Relaxed structures from a DFT study of these cases:
- a Si dangling bond (backed by two Si and one Ge, a model of the Pb1 centre) with added Br near the interface of SiO2 on Si0.75Ge0.25(001) strained to Si
- a Si dangling bond (backed by two Si and one Ge, a model of the Pb1 centre) near the interface of SiO2 on Si0.75Ge0.25(001) strained to Si

They can include metastable forms and reference structures, such as a clean host or a free molecule. Learned potentials proposed many of the starting structures, and made any amorphous part.

A periodic cell (BrGe20H5O69Si113), relaxed in r2SCAN:
208
Lattice="10.8886 0 0 0 10.8886 0 0.5327 0.1803 30.2467" pbc="T T T"
O 2.808 8.216 0.14
O 8.32 2.727 0.242
Si 4.412 4.125 0.638
Si 1.648 7.122 0.581
Si 3.936 9.335 0.611
Si 1.286 1.307 0.705
Si 9.147 9.124 0.74
Si 7.25 1.579 0.763
Si 9.431 3.802 0.827
Si 7.452 7.4 0.751
Si 2.805 5.43 1.828
Si 5.575 8.221 1.931
Si 2.829 0.06 1.957
Si 8.314 5.545 1.962
Si 0.095 8.221 1.962
Si 5.686 2.785 2.058
Si 8.292 10.867 2.093
Si 0.038 2.629 2.167
Si 4.194 6.794 3.245
Si 4.21 1.422 3.32
Si 1.493 4.091 3.306
Si 1.468 9.577 3.332
Si 6.996 4.173 3.397
Si 9.693 6.826 3.369
Si 6.844 9.57 3.399
Si 9.607 1.301 3.515
Si 2.861 8.192 4.643
Si 2.866 2.78 4.699
Ge 5.52 5.467 4.735
Si 8.287 8.207 4.702
Ge 5.5 0.04 4.783
Si 8.304 2.778 4.778
Ge 0.131 5.429 4.751
Ge 0.119 10.841 4.831
Ge 1.51 1.416 6.142
Si 4.176 4.099 6.147
Ge 1.522 6.856 6.12
Ge 6.929 6.862 6.136
Si 4.142 9.52 6.133
Ge 6.917 1.432 6.169
Si 9.652 4.083 6.177
Si 9.598 9.501 6.181
Si 11.002 2.742 7.55
Si 5.531 2.778 7.542
Si 2.852 5.467 7.531
Si 8.287 5.454 7.514
Si 5.527 8.214 7.521
Si 10.988 8.175 7.522
Si 2.831 10.894 7.526
Si 8.277 10.906 7.538
Si 4.169 1.402 8.869
Si 9.621 1.39 8.91
Si 1.495 4.089 8.885
Si 6.93 4.107 8.89
Si 9.628 6.821 8.876
Si 4.185 6.85 8.901
Si 1.46 9.535 8.88
Si 6.896 9.558 8.888
Si 8.269 8.191 10.222
Si 2.861 2.76 10.266
Si 8.279 2.768 10.281
Ge 10.975 5.422 10.254
Ge 5.551 5.46 10.283
Si 2.829 8.219 10.268
Ge 5.508 10.931 10.27
Ge 10.971 10.873 10.29
Ge 1.504 1.39 11.668
Ge 6.879 1.439 11.699
Si 4.199 4.09 11.69
Si 9.622 4.094 11.695
Ge 1.481 6.807 11.655
Ge 6.944 6.857 11.694
Si 9.566 9.501 11.656
Si 4.144 9.585 11.679
Si 11.008 2.748 13.027
Si 10.894 8.098 12.996
Si 5.533 8.26 13.008
Si 8.211 10.869 13.012
Si 2.88 5.458 13.052
Si 8.294 5.455 13.096
Si 2.824 10.918 13.12
Si 5.521 2.8 13.155
Si 9.591 1.358 14.283
Si 1.37 9.438 14.281
Si 1.526 4.07 14.381
Si 4.216 6.914 14.367
Si 6.863 9.556 14.439
Si 4.163 1.429 14.534
Si 6.936 4.17 14.514
Si 9.6 6.811 14.511
Si 10.87 10.767 15.562
Si 2.745 8.186 15.694
Si 8.325 2.704 15.75
Ge 11.051 5.399 15.803
Ge 5.695 5.756 15.839
Si 8.243 8.25 15.834
Si 3.005 2.986 15.897
Ge 5.531 10.928 15.907
O 1.139 0.778 16.305
Si 10.155 3.534 16.975
Si 4.134 4.613 17.079
Si 1.749 6.59 17.104
Si 3.873 9.656 17.096
Si 9.397 9.817 17.103
Si 7.238 1.187 17.153
Si 0.876 1.898 17.448
O 2.343 2.595 17.403
Ge 6.809 7.242 17.445
O 2.956 5.621 17.639
O 8.331 10.954 17.646
H 2.955 10.59 17.796
O 6.734 2.042 18.446
O 4.877 3.94 18.36
O 1.016 7.236 18.401
O 10.067 9.147 18.444
Si 5.237 8.584 18.597
O 0.494 1.114 18.81
O 7.386 4.582 18.999
O 9.382 6.671 19.012
Si 6.232 3.446 19.079
Si 10.567 7.761 19.132
Br 10.25 3.962 19.192
Si 7.872 6.12 19.303
O 5.904 9.83 19.449
O 4.668 7.529 19.732
Si 11.027 1.074 20.387
O 5.87 3.164 20.614
O 9.42 1.003 20.693
O 10.964 8.03 20.675
O 7.73 6.32 20.925
Si 5.666 10.354 20.968
O 0.779 10.583 20.956
O 4.758 0.79 21.055
O 0.787 2.328 21.139
O 3.331 2.933 21.298
Si 4.511 7.631 21.349
Si 4.803 2.343 21.502
O 7.109 10.725 21.565
O 3.005 7.166 21.724
Si 10.975 9.309 21.665
O 1.584 4.812 21.754
O 4.882 9.164 21.762
Si 8.649 0.164 21.858
Si 1.869 3.202 21.934
O 9.429 9.647 22.027
O 5.51 6.65 22.146
Si 7.016 6.123 22.375
Si 2.349 5.965 22.596
O 7.037 4.575 22.869
O 5.322 2.519 23.026
O 0.883 9.007 23.027
O 8.725 1 23.231
O 3.552 5.197 23.362
O 1.73 2.701 23.458
O 7.684 7.002 23.567
O 1.393 6.567 23.748
Si 6.286 3.523 23.857
H 2.141 3.202 24.17
Si 0.697 7.943 24.224
O 10.036 7.643 24.458
Si 8.145 1.227 24.713
O 7.301 2.608 24.715
O 5.416 4.375 24.926
Si 3.992 5.124 24.905
Si 8.569 7.209 24.909
O 7.229 10.832 25.144
O 4.106 6.598 25.541
O 2.82 4.233 25.595
O 1.329 8.515 25.579
O 9.408 1.424 25.705
O 8.651 5.805 25.734
O 7.997 8.392 25.87
O 5.478 8.855 25.946
H 2.781 10.55 26.002
Si 6.924 9.581 26.139
O 0.79 2.736 26.399
Si 4.586 7.684 26.646
Si 2.14 9.405 26.658
Si 10.19 2.246 26.849
Si 2.069 3.594 26.875
O 9.351 3.601 27.18
Si 8.962 5.18 27.197
O 3.286 8.415 27.282
O 3.131 2.622 27.603
O 6.963 10.202 27.645
O 5.294 4.174 27.662
O 5.443 6.854 27.756
O 1.117 9.961 27.786
O 1.667 4.809 27.851
O 10.198 6.026 27.856
O 5.398 1.464 27.959
O 10.375 1.204 28.084
O 7.625 5.35 28.086
Si 4.59 2.831 28.259
Si 6.039 5.461 28.337
Si 6.174 0.246 28.709
Si 0.574 5.563 28.769
Si 11.042 10.785 28.791
O 9.927 9.775 29.409
O 1.347 6.785 29.497
O 5.112 10.207 29.515
H 7.705 7.347 29.562
O 7.227 0.947 29.706
O 4.45 3.118 29.849
O 10.887 4.502 29.834
O 5.766 5.389 29.941
H 2.342 2.452 29.981
O 0.98 0.37 30.093

A periodic cell (BrGe20H5O69Si113), relaxed in HSE06:
208
Lattice="10.8886 0 0 0 10.8886 0 0.5327 0.1803 30.2467" pbc="T T T"
O 2.819 8.206 0.168
O 8.321 2.726 0.271
Si 4.42 4.132 0.646
Si 1.66 7.111 0.602
Si 3.942 9.326 0.635
Si 1.291 1.293 0.717
Si 7.252 1.576 0.777
Si 9.435 3.796 0.85
Si 7.464 7.396 0.78
Si 9.158 9.122 0.758
Si 2.821 5.431 1.849
Si 5.584 8.216 1.95
Si 2.826 0.045 1.975
Si 8.319 5.539 1.985
Si 0.101 8.211 1.975
Si 5.684 2.779 2.064
Si 8.296 10.863 2.104
Si 0.047 2.619 2.177
Si 4.209 1.416 3.326
Si 1.503 4.084 3.312
Si 4.202 6.792 3.262
Si 1.471 9.564 3.347
Si 6.996 4.165 3.406
Si 9.699 6.822 3.382
Si 6.852 9.566 3.409
Si 9.612 1.297 3.523
Si 2.871 2.775 4.706
Ge 5.525 5.461 4.745
Si 2.868 8.186 4.654
Si 8.293 8.203 4.708
Ge 5.503 0.036 4.787
Si 8.308 2.773 4.782
Ge 0.139 5.421 4.756
Ge 0.121 10.834 4.838
Ge 1.514 1.412 6.146
Ge 1.528 6.849 6.126
Ge 6.935 6.858 6.141
Si 4.146 9.516 6.138
Ge 6.921 1.428 6.172
Si 4.178 4.093 6.153
Si 9.656 4.077 6.178
Si 9.6 9.495 6.187
Si 5.534 2.775 7.543
Si 8.293 5.449 7.514
Si 2.857 5.461 7.535
Si 5.531 8.211 7.523
Si 10.991 8.17 7.522
Si 2.836 10.889 7.527
Si 8.28 10.902 7.539
Si 11.004 2.738 7.551
Si 4.173 1.4 8.865
Si 9.622 1.387 8.906
Si 1.499 4.084 8.882
Si 6.935 4.103 8.886
Si 4.187 6.848 8.899
Si 9.631 6.818 8.872
Si 1.464 9.53 8.875
Si 6.9 9.554 8.885
Ge 10.979 5.42 10.248
Si 8.273 8.188 10.214
Si 2.866 2.757 10.258
Si 8.281 2.765 10.275
Ge 5.555 5.456 10.275
Si 2.831 8.216 10.262
Ge 5.512 10.928 10.265
Ge 10.973 10.869 10.282
Si 9.569 9.496 11.646
Ge 1.508 1.386 11.657
Ge 6.883 1.437 11.696
Si 4.202 4.085 11.679
Si 9.623 4.093 11.683
Ge 1.485 6.804 11.651
Ge 6.947 6.856 11.685
Si 4.144 9.583 11.669
Si 11.009 2.747 13.007
Si 2.888 5.453 13.041
Si 10.896 8.099 12.987
Si 5.531 8.259 12.994
Si 8.216 10.861 13.001
Si 5.52 2.799 13.145
Si 8.296 5.452 13.082
Si 2.827 10.915 13.109
Si 9.598 1.357 14.261
Si 1.375 9.439 14.27
Si 1.526 4.066 14.359
Si 4.218 6.912 14.354
Si 6.861 9.553 14.422
Si 4.161 1.427 14.52
Si 6.936 4.171 14.497
Si 9.595 6.813 14.494
Si 10.869 10.767 15.544
Si 8.325 2.698 15.716
Si 2.749 8.182 15.678
Ge 11.053 5.398 15.771
Ge 5.7 5.76 15.827
Si 8.232 8.244 15.816
Si 2.997 2.983 15.877
Ge 5.53 10.924 15.889
O 1.131 0.758 16.313
Si 10.154 3.529 16.932
Si 7.238 1.191 17.126
Si 4.128 4.611 17.054
Si 1.746 6.586 17.08
Si 3.879 9.648 17.084
Si 9.386 9.815 17.068
Si 0.871 1.899 17.431
O 2.336 2.591 17.377
Ge 6.814 7.238 17.445
O 2.953 5.62 17.611
O 8.329 10.956 17.611
H 2.96 10.583 17.776
O 4.875 3.938 18.331
O 6.739 2.059 18.409
O 1.002 7.231 18.369
O 10.063 9.141 18.398
Si 5.24 8.589 18.597
O 0.48 1.147 18.807
O 7.368 4.591 19.004
O 9.382 6.686 19.04
Si 6.223 3.447 19.059
Br 10.217 3.968 19.136
Si 10.57 7.774 19.11
Si 7.877 6.118 19.312
O 5.894 9.843 19.442
O 4.683 7.542 19.741
Si 11.014 1.123 20.382
O 5.848 3.152 20.586
O 10.996 8.081 20.634
O 9.412 1.049 20.702
O 7.728 6.309 20.931
O 4.733 0.793 21.044
Si 5.66 10.371 20.958
O 0.77 10.639 20.959
O 0.769 2.388 21.115
O 3.316 2.944 21.298
Si 4.529 7.65 21.357
Si 4.783 2.345 21.485
O 7.1 10.764 21.543
Si 10.97 9.348 21.634
O 3.024 7.187 21.73
Si 8.641 0.183 21.843
O 1.592 4.847 21.753
O 4.896 9.182 21.764
Si 1.857 3.236 21.925
O 9.415 9.66 21.966
O 5.529 6.68 22.163
Si 7.025 6.126 22.384
Si 2.352 5.998 22.599
O 7.015 4.58 22.875
O 5.311 2.519 23.003
O 0.857 9.045 23.004
O 8.724 0.969 23.243
O 1.7 2.73 23.444
O 3.539 5.224 23.377
O 7.72 6.987 23.572
O 1.385 6.613 23.731
Si 6.266 3.515 23.846
H 2.104 3.222 24.162
Si 0.696 7.99 24.21
O 10.044 7.69 24.484
Si 8.135 1.222 24.714
O 7.284 2.595 24.691
O 5.388 4.345 24.922
Si 3.979 5.119 24.915
Si 8.586 7.222 24.919
O 7.222 10.834 25.164
O 1.357 8.577 25.541
O 2.798 4.237 25.597
O 4.116 6.583 25.564
O 9.393 1.442 25.705
O 8.69 5.825 25.749
O 7.984 8.395 25.872
O 5.472 8.849 25.966
H 2.814 10.582 26.055
Si 6.915 9.581 26.153
O 0.79 2.723 26.411
Si 4.581 7.677 26.661
Si 2.15 9.424 26.663
Si 10.185 2.245 26.852
Si 2.063 3.591 26.881
O 9.361 3.609 27.187
Si 8.975 5.188 27.21
O 3.275 8.407 27.28
O 3.138 2.634 27.605
O 5.311 4.169 27.675
O 6.946 10.203 27.657
O 5.432 6.85 27.776
O 1.108 9.956 27.784
O 1.652 4.795 27.862
O 10.201 6.024 27.892
O 5.388 1.464 27.993
O 10.363 1.189 28.075
O 7.627 5.362 28.078
Si 4.591 2.838 28.272
Si 6.045 5.461 28.346
Si 6.171 0.246 28.731
Si 0.579 5.552 28.794
Si 11.04 10.782 28.791
O 9.937 9.772 29.429
O 1.367 6.76 29.523
O 5.122 10.208 29.547
H 7.721 7.335 29.593
O 7.229 0.948 29.721
O 4.436 3.142 29.855
O 10.891 4.499 29.863
O 5.782 5.384 29.95
H 2.38 2.435 30.012
O 0.982 0.382 30.081
